Computed values

Task: estimate the r²SCAN result for the (100) surface of YbCuAs2 (space group P4/nmm) (7.8 Å film).
Answer: avg. NN distance r_NN 2.532 Å, film thickness measured between the outermost atomic centers 6.541 Å and minimum nearest-neighbour distance 2.301 Å

Q: What does r²SCAN give for a (11-20) slab of BaAgZn2 (space group R3m, No. 160) (film 4.5 angstroms in thickness)?
A: The avg. NN distance r_NN is 2.764 Å, the film thickness measured between the outermost atomic centers is 2.397 Å and the minimum nearest-neighbour distance is 2.518 Å.

Task: estimate the PBEsol result for a (010) surface slab of Au6Ag5Sn (~9 Å thick ({11-20} of the parent hexagonal lattice), outermost Ag replaced by Cu).
Answer: avg. NN distance r_NN 2.661 Å, thickness t measured between outermost atomic centres 6.837 Å and nearest-neighbour separation between a substitutional atom and the host film 2.555 Å

Task: estimate the r²SCAN result for the (010) surface of Pb3S2Se (space group C2/c) (12.7 Å film).
Answer: avg. NN distance r_NN 2.780 Å, film thickness measured between the outermost atomic centers 10.85 Å and minimum nearest-neighbour distance 2.738 Å

Task: estimate the r²SCAN result for a (001) slab of CoCu2 (space group P2/m, No. 10) (film 6.2 angstroms in thickness).
Answer: avg. NN distance r_NN 2.446 Å, film thickness measured between the outermost atomic centers 4.176 Å and minimum nearest-neighbour distance 2.446 Å

Task: estimate the r²SCAN result for a (10-10) slab of Sc4RhCu2Ga (space group R-3m, No. 166) (film 4.0 angstroms in thickness).
Answer: avg. NN distance r_NN 2.586 Å, film thickness measured between the outermost atomic centers 3.134 Å and minimum nearest-neighbour distance 2.422 Å

Task: estimate the PBEsol result for a (110) surface slab of Y2CuGa (thickness ~7 Å, Al replacing the outermost Ga atoms).
Answer: avg. NN distance r_NN 2.932 Å, thickness t measured between outermost atomic centres 5.306 Å and nearest-neighbour separation between a substitutional atom and the host film 3.035 Å

Task: estimate the r²SCAN result for a (010) slab of Ta4Pd (space group Fmmm, No. 69) (film 6.7 angstroms in thickness).
Answer: avg. NN distance r_NN 2.776 Å, film thickness measured between the outermost atomic centers 4.540 Å and minimum nearest-neighbour distance 2.712 Å

Q: What does r²SCAN give for a (110) slab of HfTiCu (space group I4mm, No. 107) (film 6.4 angstroms in thickness)?
A: The avg. NN distance r_NN is 2.629 Å, the film thickness measured between the outermost atomic centers is 4.392 Å and the minimum nearest-neighbour distance is 2.557 Å.

Q: What does r²SCAN give for a (101) slab of Mn2GeSe4 (space group I-42m, No. 121) (film 5.1 angstroms in thickness) (remark: not the ground state)?
A: The avg. NN distance r_NN is 2.408 Å, the film thickness measured between the outermost atomic centers is 3.547 Å and the minimum nearest-neighbour distance is 2.375 Å.

Task: estimate the r²SCAN result for a (110) slab of SrMg2Au (space group Cmcm, No. 63) (film 16.4 angstroms in thickness).
Answer: avg. NN distance r_NN 2.875 Å, film thickness measured between the outermost atomic centers 14.94 Å and minimum nearest-neighbour distance 2.700 Å

Task: estimate the r²SCAN result for a (010) slab of CaYO4 (space group Cm, No. 8) (film 7.5 angstroms in thickness).
Answer: avg. NN distance r_NN 1.895 Å, film thickness measured between the outermost atomic centers 7.244 Å and minimum nearest-neighbour distance 1.339 Å

Q: What does r²SCAN give for a (100) slab of MoNi2Si2 (space group P4/mbm, No. 127) (film 13.4 angstroms in thickness)?
A: The avg. NN distance r_NN is 2.374 Å, the film thickness measured between the outermost atomic centers is 12.17 Å and the minimum nearest-neighbour distance is 2.256 Å.

Q: What does PBEsol give for a (010) surface slab of Y2ScRh3 (t_film ≈ 14 Å, surface ∥ parent {110}_cubic, outermost Rh → Pt)?
A: The avg. NN distance r_NN is 2.801 Å, the thickness t measured between outermost atomic centres is 11.90 Å and the nearest-neighbour separation between a substitutional atom and the host film is 2.682 Å.

Q: What does PBEsol give for a (001) film of Li2CuSn2 (about 10 Å thick, with In for the outermost Li)?
A: The avg. NN distance r_NN is 2.656 Å, the thickness t measured between outermost atomic centres is 8.382 Å and the nearest-neighbour separation between a substitutional atom and the host film is 2.847 Å.

Task: estimate the r²SCAN result for the (111) surface of K2VBr6 (space group Fm-3m) (11.7 Å film).
Answer: avg. NN distance r_NN 2.708 Å, film thickness measured between the outermost atomic centers 8.893 Å and minimum nearest-neighbour distance 2.461 Å

Task: estimate the r²SCAN result for a (110) slab of Ti2Nb3N5 (space group I4/mmm, No. 139) (film 6.5 angstroms in thickness).
Answer: avg. NN distance r_NN 2.091 Å, film thickness measured between the outermost atomic centers 4.633 Å and minimum nearest-neighbour distance 2.005 Å

Task: estimate the r²SCAN result for a (110) slab of SrCaGe (space group F-43m, No. 216) (film 10.4 angstroms in thickness).
Answer: avg. NN distance r_NN 3.098 Å, film thickness measured between the outermost atomic centers 8.177 Å and minimum nearest-neighbour distance 2.994 Å

Q: What does HSE06 give for a (010) slab of ordered AlP0.8Sb0.2 (space group Cm, No. 8) (film 4.0 angstroms in thickness)?
A: The avg. NN distance r_NN is 2.320 Å, the film thickness measured between the outermost atomic centers is 3.350 Å and the minimum nearest-neighbour distance is 2.283 Å.

Task: estimate the r²SCAN result for a (110) slab of Cr3Ru (space group P4/mmm, No. 123) (film 8.0 angstroms in thickness) (remark: doubtful).
Answer: avg. NN distance r_NN 2.543 Å, film thickness measured between the outermost atomic centers 6.412 Å and minimum nearest-neighbour distance 2.517 Å

Q: What does r²SCAN give for a (101) slab of CaNi2Cu4 (space group I4/mmm, No. 139) (film 3.8 angstroms in thickness)?
A: The avg. NN distance r_NN is 2.403 Å, the film thickness measured between the outermost atomic centers is 2.240 Å and the minimum nearest-neighbour distance is 2.285 Å.

Q: What does r²SCAN give for a (0001) slab of Sn2Se3 (space group R-3c, No. 167) (film 6.5 angstroms in thickness)?
A: The avg. NN distance r_NN is 2.740 Å, the film thickness measured between the outermost atomic centers is 5.204 Å and the minimum nearest-neighbour distance is 2.734 Å.

Q: What does r²SCAN give for the (0001) surface of Mg3Au2Ag2 (space group R-3m) (13.4 Å film)?
A: The avg. NN distance r_NN is 2.732 Å, the film thickness measured between the outermost atomic centers is 11.99 Å and the minimum nearest-neighbour distance is 2.684 Å.

Q: What does r²SCAN give for a (11-20) slab of KClF6 (space group R-3, No. 148) (film 3.7 angstroms in thickness)?
A: The avg. NN distance r_NN is 1.913 Å, the film thickness measured between the outermost atomic centers is 2.596 Å and the minimum nearest-neighbour distance is 1.783 Å.

Q: What does r²SCAN give for a (100) slab of Mg2Zn2Al (space group P4/mbm, No. 127) (film 16.5 angstroms in thickness)?
A: The avg. NN distance r_NN is 2.608 Å, the film thickness measured between the outermost atomic centers is 14.98 Å and the minimum nearest-neighbour distance is 2.472 Å.

Q: What does r²SCAN give for a (10-10) slab of Sc3Ru2NiSn3 (space group P-62m, No. 189) (film 12.8 angstroms in thickness)?
A: The avg. NN distance r_NN is 2.674 Å, the film thickness measured between the outermost atomic centers is 11.22 Å and the minimum nearest-neighbour distance is 2.609 Å.

Q: What does r²SCAN give for the (100) surface of MgHfZn (space group P4/nmm) (9.6 Å film)?
A: The avg. NN distance r_NN is 2.804 Å, the film thickness measured between the outermost atomic centers is 8.394 Å and the minimum nearest-neighbour distance is 2.725 Å.

Task: estimate the HSE06 result for a (100) slab of SrLa2S2F4 (space group I4/mmm, No. 139) (film 6.0 angstroms in thickness).
Answer: avg. NN distance r_NN 2.475 Å, film thickness measured between the outermost atomic centers 5.873 Å and minimum nearest-neighbour distance 2.404 Å

Task: estimate the r²SCAN result for a (101) slab of Rh2PdZn3 (space group P4/mmm, No. 123) (film 11.3 angstroms in thickness).
Answer: avg. NN distance r_NN 2.542 Å, film thickness measured between the outermost atomic centers 10.16 Å and minimum nearest-neighbour distance 2.489 Å

Q: What does PBEsol give for a (100) film of Zr2AlSi2 (about 8 Å thick (on the ordered crystal's own axes), with Ga for the outermost Al)?
A: The avg. NN distance r_NN is 2.584 Å, the thickness t measured between outermost atomic centres is 6.268 Å and the nearest-neighbour separation between a substitutional atom and the host film is 2.612 Å.

Task: estimate the r²SCAN result for a (100) slab of Ni3Al2 (space group Fdd2, No. 43) (film 8.4 angstroms in thickness).
Answer: avg. NN distance r_NN 2.378 Å, film thickness measured between the outermost atomic centers 6.703 Å and minimum nearest-neighbour distance 2.330 Å

Task: estimate the HSE06 result for a (101) slab of BaIn2Te4 (space group P4/nbm, No. 125) (film 13.6 angstroms in thickness).
Answer: avg. NN distance r_NN 2.866 Å, film thickness measured between the outermost atomic centers 12.96 Å and minimum nearest-neighbour distance 2.625 Å